| crystal | symmetry | case | functional | remark | result |
|---|---|---|---|---|---|
| wurtzite AlN | P6_3mc | Ag replacing Al, charge 0, spin 1, about C1 symmetry, nucleus: N with 3 Al at 1.83 to 1.87 Å and 1 Ag at 2.12 Å, 3.49 Å from the atom with the most spin | r2SCAN on HSE06 geometries | - | e²Qq/h (¹⁴N) 2.25 MHz; ∫(ρ↑ − ρ↓) dV over the atom's Voronoi cell 0.250 electrons |
| a-Si3N4 with 4.3 F/nm² and 4.3 NH/nm² | - | O atom (in O2; bonded to O) of reacted O3 (split into O (on N) and O2 (on Si)), coverage 0.86 per nm² | r2SCAN ΔSCF on r2SCAN+rVV10 geometries | its lab check passed, but had no case like this; one small patch, and a learned potential made the glass; the surface is metastable, as it has a lower form; other products may be lower; less sure, as electrons probably drifted into a level that the hole pulls down | O 1s binding energy (referenced to the vacuum level of the adsorbate-free surface, calibrated to one measured line) 536.61 eV |
| cubic Y2O3 | Ia-3 | Hf replacing Y next to F replacing O, charge -1, spin 1/2, on the Y site with 6 O at a mean 2.28 Å, about C1 symmetry, nucleus: Y with 6 O at 2.24 to 2.39 Å, 3.77 Å from the atom with the most spin | r2SCAN on HSE06 geometries | - | ∫(ρ↑ − ρ↓) dV over the atom's Voronoi cell 0.144 electrons |
| adsorbate-free Cu(111) | - | surface Cu atom (bonded to H and 9 Cu; level with the adsorbate-free surface's top heavy atom; one of 3 alike) beside the adsorbed product of the step Me* → CH2* + H* (earlier: Me is adsorbed alone), coverage 1.14 per nm² | r2SCAN+rVV10 | the product may have lower forms | d_Cu-H 1.73 Å; smallest bonded Cu–Cu distance 2.50 Å; upper end of the Cu–Cu bond-length range 2.55 Å |
| tetragonal WSi2 | I4/mmm | Sb replacing W, rich limits set by the pure elements or spontaneous vacancies, ignoring other compounds | r2SCAN | not checked against measurements; may not be converged with the cell's size | defect formation energy of dissolved Sb, W-rich chemical potentials, bulk Sb reference 7.59 eV; defect formation energy of dissolved Sb, Si-rich chemical potentials, bulk Sb reference 6.65 eV |
| reaction MoCp(CO)2(NO)* → MoCp(CO)2* + NO* on Mo(321) precovered with 6.6 CO per nm² | - | 1.67 nm² cell | harmonic transition-state theory on r2SCAN+rVV10//rev-vdW-DF2 | the same calculation in rev-vdW-DF2 missed its lab check on clean surfaces' barriers; the saddle has no imaginary mode on a rigid slab; the layer rearranges into a higher form than its reference, and a lower one may exist; may be too fast, as any rise to the separated fragments isn't counted | log10 of the forward rate coefficient in s⁻¹ at 200 °C 3.0; log10 of the forward rate coefficient in s⁻¹ at 300 °C 4.7; log10 of the forward rate coefficient in s⁻¹ at 400 °C 6.0; log₁₀ of the reaction probability per gas-surface collision at 300 °C, without blocking by the layer 0.0 |
| α-quartz GeO2 | P3_121 | F replacing O next to Al replacing Ge, charge -1, spin 1/2, about C1 symmetry, nucleus: O with 1 Ge at 1.71 Å and 1 Al at 1.74 Å, 3.23 Å from the atom with the most spin | HSE06 | this charge is never the stable one | ¹⁷O A-tensor eigenvalue of smallest magnitude -22.4 MHz; principal component of A(¹⁷O) with the second-largest magnitude -22.5 MHz; ¹⁷O principal hyperfine coupling constant (largest in magnitude) -25.7 MHz; A_iso^core(¹⁷O) 0.24 MHz |
| interstitial O near the interface of SiO2 on the polar faces of Al0.25Ga0.75N | - | 5.1 Å into the Al0.25Ga0.75N from interface 2, the N face, (000-1), of Al0.25Ga0.75N against SiO2, bonded to 2 Al + 2 Ga at charge +2, bonded to 3 Al at charge -2 | HISS | one site in one model; a metastable level in HSE06; the same calculation in HSE06 missed its lab check | ε(0/-1) − E_VBM, Al0.25Ga0.75N 3.61 eV |
| bare Si(100), with buckled dimers (p(2×2)) | - | C atom (bonded to N and 3 C; C-N 1.48 Å, C-C 1.52 to 1.53 Å) of intact adsorbed SiH2(NHtBu)2, coverage 0.42 per nm² | r2SCAN ΔSCF on r2SCAN+rVV10 geometries | not checked against measurements; at best metastable, as a reacted form is lower | core-level C 1s binding-energy shift (relative to C bonded to N and 3 C in gaseous SiH2(NHtBu)2) -0.04 eV; initial-state part of the C 1s shift (relative to C bonded to N and 3 C in gaseous SiH2(NHtBu)2) 1.31 eV; final-state (screening) part of the C 1s shift (relative to C bonded to N and 3 C in gaseous SiH2(NHtBu)2) -1.35 eV |
| a layer of atomic H on the stepped Rh(211) surface | - | 9.9 H atoms/nm² | rev-vdW-DF2 | this method missed its lab check on pure metals | mean adsorption energy per adsorbed H atom w.r.t. ½ H2 in the gas phase, negative if exothermic -0.52 eV |
| monoclinic HfO2 | P2_1/c | interstitial W atom, charge +4, atom: O with 1 W at 2.17 Å, 3 Hf at 2.19 to 2.25 Å and 3 O at 2.41 to 2.63 Å, 2.2 Å from the defect | r2SCAN ΔSCF | such values missed their lab check; the ground state's spin is unsure | O 1s core-level shift relative to the same site in the perfect crystal 1.21 eV; O 1s core-level shift with respect to the site-averaged pristine bulk value 1.46 eV; initial-state contribution to the O 1s core-level shift relative to the same site in the perfect crystal 1.43 eV; final-state relaxation contribution to the O 1s BE shift from the perfect-lattice value at the same site -0.22 eV |
| zinc-blende ZnS | - | Na replacing Zn next to Na replacing Zn, charge 0 | r2SCAN | such values missed their lab check, which had only other elements | initial-state chemical shift of the sulfur 2p binding energy for one atom 4.5 Å from the centre of the defect, referenced to the perfect lattice 0.10 eV; initial-state EB(defective) − EB(pristine) for S 2p, averaged over 2 atoms 4.9 Å from the defect center 0.39 eV; initial-state chemical shift of the zinc 2p binding energy for one atom 5.0 Å from the centre of the defect, referenced to the perfect lattice 1.02 eV; initial-state chemical shift of the sulfur 2p binding energy for one atom 5.3 Å from the centre of the defect, referenced to the perfect lattice -0.70 eV |